Computed values

Y<sub>2</sub>SbO<sub>2</sub> [I4/mmm] was studied in MACE-MPA-0 (machine-learned potential), where its volume equals 19.9 Å³ per atom.

Within PET-OMat-S (machine-learned potential), Nb<sub>2</sub>Co [I4/mmm] is found to have an energy of formation of 0.00 eV per atom.

Within SCAN, Mg<sub>2</sub>NiAg [Fm-3m] is found to have a density of states within about 0.2 eV of the Fermi level of 0.414 states/eV per atom and a mean Fermi velocity of 8.107 10⁵ m/s.

Within PET-OMat-S (machine-learned potential), VPd<sub>5</sub>Zn [P4/mmm] is found to have an energy of formation of -0.26 eV per atom.

Within r²SCAN, ZrSi<sub>2</sub>O<sub>6</sub> [Cm] (in the unit cell of ZrTi<sub>2</sub>O<sub>6</sub>) is found to have a mean distance to the nearest neighbour of 1.864 Å and a mean distance from the Si site to its first shell of neighbours of 1.865 Å.

AgNi4Sn [F-43m] (on the lattice of AgCu4Sn) was studied in r²SCAN, where its lowest optical phonon at the zone centre (negative if imaginary) equals 77.41 cm⁻¹.

In<sub>2</sub>Ga<sub>3</sub>Ge [Pm] was studied in HSE, where its density of states within about 0.4 eV of the Fermi level equals 0.369 states/eV per atom.

Within AM05, Ti<sub>4</sub>C<sub>2</sub>SnP [P-6m2] (remark: doubtful: it includes the strain energy of another functional's geometry) is found to have an energy of formation of -0.96 eV per atom.

CsRbAuCl [R3m] was studied in DD-r2SCANH, where its calculated band gap equals 4.58 eV.

Within HISS, Mg<sub>3</sub>Hg<sub>2</sub>SSe<sub>4</sub> [R3m] is found to have a calculated band gap of 1.37 eV.

Within MS2, Au<sub>2</sub>GeSe<sub>3</sub> [Cc] (remark: doubtful) is found to have a mean electron mass of 0.58 electron masses.

RbAlC2O6 [R-3] was studied in SevenNet-0 (machine-learned potential), where its shear modulus (Hill average) equals 27.59 GPa, its Young's modulus (Hill average) equals 68.94 GPa, its elastic constant C11 equals 152.0 GPa, its elastic constant C12 equals 23.29 GPa, its elastic constant C13 equals 26.36 GPa and its elastic constant C33 equals 38.78 GPa.

Within RS-DDH+SOC, SnB<sub>2</sub>O<sub>3</sub>Br<sub>2</sub> [P31m] is found to have a calculated smallest direct gap of 1.720 eV.

Within PET-MAD-S 1.6 (machine-learned potential), LaZr<sub>2</sub>Ir<sub>2</sub> [I4/mmm] (under an applied pressure of 1 GPa) is found to have a volume of 22.6 Å³ per atom.

Within MACE-MPA-0 (machine-learned potential), LiCo<sub>2</sub>Si [Fm-3m] is found to have a lowest optical phonon at the zone centre (negative if imaginary) of 213.3 cm⁻¹.

Within r²SCAN, Zr2In [P63/mmc] is found to have a lattice constant a of 5.061 Å, a lattice constant c of 6.051 Å, a density of 7.355 g/cm³ and a mean distance to the nearest neighbour of 2.957 Å.

Within GGA-PBEsol, MgZn4S5 [I-4] is found to have a bulk modulus of 74 GPa.

BaCaLa2Rh [P4/mmm] was studied in r²SCAN, where its energy of formation equals -0.31 eV per atom.

Within r²SCAN, ZnO [P42/mnm] (+2.4% uniaxial strain along [001]) is found to have a lattice constant a of 5.463 Å, a lattice constant c of 3.330 Å, a density of 5.439 g/cm³, a mean distance to the nearest neighbour of 1.948 Å, a shortest distance from Zn to its first shell of neighbours of 1.948 Å and a longest distance from Zn to its first shell of neighbours of 2.017 Å. As measured, unstrained ZnO (zincite, P63mc) has a density of 5.68 g/cm³ (specific gravity).

TaNiCo<sub>4</sub> [F-43m] was studied in GGA-PBEsol (remark: without LO-TO splitting), where its top optical phonon equals 426 cm⁻¹.

Within HSE, CsBe<sub>4</sub>As<sub>3</sub> [P4/mmm] is found to have a calculated band gap of 1.16 eV.

LiBSe<sub>2</sub> [I-42d] (under an applied pressure of 1.5 GPa) was studied in r²SCAN (remark: without LO-TO splitting), where its top optical phonon equals 618 cm⁻¹.

Within HSE, Sb<sub>2</sub>S<sub>3</sub> [Fdd2] (remark: doubtful: two programs disagree under PBEsol) is found to have a lattice constant c of 7.638 Å.

Ag<sub>3</sub>ZnIn<sub>2</sub> [P4/mmm] was studied in HSE (remark: without LO-TO splitting), where its top optical phonon equals 141 cm⁻¹.

AgCuZnSiSe<sub>4</sub> [I-4] was studied in GGA-PBEsol, where its calculated smallest direct gap equals 0.262 eV.

Within HSEsol, MgAg<sub>2</sub>SnSe<sub>4</sub> [I-42m] (+0.5% equibiaxial strain in (100)) (remark: without LO-TO splitting) is found to have a top optical phonon of 284 cm⁻¹.

Within HISS, La<sub>2</sub>Ag<sub>2</sub>SbP [P-6m2] is found to have a density of states within about 0.2 eV of the Fermi level of 0.730 states/eV per atom.

NiCu<sub>2</sub>In [P4/mmm] was studied in r²SCAN, where its density of states within about 0.2 eV of the Fermi level equals 0.453 states/eV per atom, its mean Fermi velocity equals 6.360 10⁵ m/s, its shear modulus (Hill average) equals 50.29 GPa, its Young's modulus (Hill average) equals 135.3 GPa, its elastic constant C11 equals 181.9 GPa and its elastic constant C12 equals 140.9 GPa.

Be3Zn3Se5Te [P3m1] was studied in GGA-PBEsol, where its elastic Debye temperature equals 315.3 K.

Within r²SCAN, K<sub>3</sub>HCl<sub>2</sub> [P-3m1] is found to have a calculated smallest direct gap of 4.718 eV.

MoOBr2Cl2 [P1] was studied in PBEsol+DMFT, where its largest lasting moment of a d shell in the paramagnet equals 0.000 μB and its largest instantaneous moment of a d shell equals 1.670 μB.

Within PET-OMAD-S (machine-learned potential), LuIn<sub>4</sub>GaN<sub>6</sub> [C2/m] is found to have an energy of formation of -0.17 eV per atom.